CoRu₇ (P6̄m2), Fe(Ru) center (site 4 of 4), 3.57% Fe substitution; DFT-HSE06; electronic density of states near the Fermi level (within about 0.4 eV): 0.641 states/eV per atom; electron spin polarization in an energy window around E_F: 0.94 %; total magnetization of the cell: 10.56 μ_B; highest spin magnetic moment among all atomic sites: 3.389 μ_B
ZnKRbGe (Amm2); DFT-HSE06; theoretical band-gap energy: 0.64 eV
ordered Ga₀.₅In₀.₅As (Pmc2₁); GW (G0W0@r2SCAN); theoretical E_g^dir: 0.759 eV; vs observed: Ga0.5In0.5As (alloy, F-43m): band gap 0.75 eV
PtSnHfS₆ (Cm); rev-vdW-DF2; V/N: 21.2 A^3/atom
SnAu₄Sr (F4̄3m), Ba(Sr) center, on 1 of 4 sublattice sites; AM05 (remark: doubtful: it includes the strain energy of another functional's geometry); substitution energy: 0.30 eV
Sr₂SbBr, slab cut parallel to the (001) plane, ~10 Å thick ({100} of the parent cubic lattice); GW (G0W0@r2SCAN); theoretical band-gap energy: 2.57 eV
Sc3AgIn2 (P4/mmm), (110) surface, 9.5 Å film; HISS; theoretical band-gap energy: 0.00 eV
GeNb₂SiSb₂ (P4̄m2), neutral Nb(Sb) center, 24 atoms per supercell, pure elements as reference; SevenNet-l3i5 (machine-learned potential); ΔE_f: 1.94 eV
Ga₄N₃P (Pm), O(N) center (site 3 of 3), on 1 of 12 sublattice sites; SevenNet-0+D3(BJ) (machine-learned potential); substitution energy: -2.00 eV
CuAuPt₂ (P6₃/mmc); AM05; electronic density of states near the Fermi level (within about 0.4 eV): 0.629 states/eV per atom
ordered SnS₀.₅Se₀.₅ (Pmc2₁), nanosheet, 3 monolayers; r2SCAN+rVV10; cleaving energy: 0.51 J/m^2
Al₅RuMn₂ (Imm2); DFT-PBEsol; electronic density of states near the Fermi level (within about 0.4 eV): 0.683 states/eV per atom; electron spin polarization in an energy window around E_F: -47.81 %; highest spin magnetic moment among all atomic sites: 1.705 μ_B; enthalpy of mixing ΔH_mix from the P4/mmm end members Mn₃Al₅ and Ru₃Al₅: 17.82 meV atom⁻¹
scheelite-type VYO₄; DFT-PBEsol; theoretical widest gap in the density of states around E_F: 2.720 eV; theoretical highest occupied to lowest unoccupied eigenvalue gap: 2.720 eV; vs observed: VYO4 (I41/amd): band gap 3.5 eV
MgZr3Ir2NiGa2 (Amm2); SevenNet-0 (machine-learned potential); V/N: 17.5 A^3/atom
Pb3O4 (P42/mbc), Se substituting for O (site 2 of 2), 1 in 16; DD-RSH-CAM; theoretical widest gap in the density of states around E_F: 2.528 eV; theoretical highest occupied to lowest unoccupied eigenvalue gap: 2.528 eV; vs observed: undoped Pb3O4 (red lead, P42/mbc): band gap 2.14 eV
AgMgCl₃ (P3̄1m), (101̄0) facet, film thickness 5.7 Å; DFT (LDA); electron affinity χ: 4.08 eV